Computed values

TiTaSiGe [Pmmn, no. 59] was studied in MACE-MPA-0 (machine-learned potential), where its lowest optical phonon at the zone centre (negative if imaginary) equals -41.20 cm⁻¹.

Within r2SCAN meta-GGA, YScN2 [C2/m, no. 12] is found to have a lowest optical phonon at the zone centre (negative if imaginary) of 115.0 cm⁻¹.

ScVAl2 [Pmmm] was studied in DFT (PBEsol), where its lowest optical phonon at the zone centre (negative if imaginary) equals 151.8 cm⁻¹.

Within PET-OMat-S (machine-learned potential), Ga4AlBi5 [Imm2, no. 44] is found to have a lowest optical phonon at the zone centre (negative if imaginary) of 28.18 cm⁻¹.